DFT results

Task: estimate the GGA-PBEsol result for the (100) surface plane of Al3 Ni1 Ru1 (space group I4mm) (7.6 Å thin film).
Answer: average nearest-neighbor distance 2.460 Å, film thickness t from the outermost nuclear positions 6.471 Å and shortest interatomic distance 2.333 Å

Task: estimate the GGA-PBE result for the (11-20) surface plane of As2 In2 Sr1 (space group P6<sub>3</sub>/mmc) (4.3 Å thin film).
Answer: average nearest-neighbor distance 2.702 Å, film thickness t from the outermost nuclear positions 2.312 Å and shortest interatomic distance 2.615 Å

Task: estimate the DFT-LDA result for the (11-20) surface of Pb2SeTe (space group R-3m) (4.4 Å film).
Answer: average nearest-neighbor distance 2.838 Å, film thickness t from the outermost nuclear positions 2.238 Å and shortest interatomic distance 2.789 Å

Q: What does GGA-PBEsol give for the (001) surface plane of Rh1 Sn1 (space group P2<sub>1</sub>3) (7.7 Å thin film)?
A: The average nearest-neighbor distance is 2.637 Å, the film thickness t from the outermost nuclear positions is 6.075 Å and the shortest interatomic distance is 2.608 Å.

Q: What does PBE+D3(BJ) give for a two-dimensional (2D) nanosheet of Se6 Sn2 Ti1 (space group C2/m) (2 layers thick)?
A: The average nearest-neighbor distance is 2.631 Å, the vertical distance between the top and bottom atoms is 9.380 Å and the mean interlayer spacing ⟨d⟩ is 6.002 Å.

Q: What does GGA-PBE give for the (11-20) surface of layered hexagonal AlN (space group P63/mmc) (6.6 Å film)?
A: The average nearest-neighbor distance is 1.884 Å, the film thickness t from the outermost nuclear positions is 5.047 Å and the shortest interatomic distance is 1.873 Å.

Q: What does GGA-PBE give for the (100) surface plane of Ge1 Ni1 Pd1 Si1 (space group Pmn2<sub>1</sub>) (10.0 Å thin film)?
A: The average nearest-neighbor distance is 2.358 Å, the film thickness t from the outermost nuclear positions is 8.488 Å and the shortest interatomic distance is 2.214 Å.

Task: estimate the GGA-PBEsol result for the (100) surface plane of Ag1 Co1 Ge2 La1 (space group I-4m2) (4.2 Å thin film).
Answer: average nearest-neighbor distance 2.431 Å, film thickness t from the outermost nuclear positions 2.951 Å and shortest interatomic distance 2.336 Å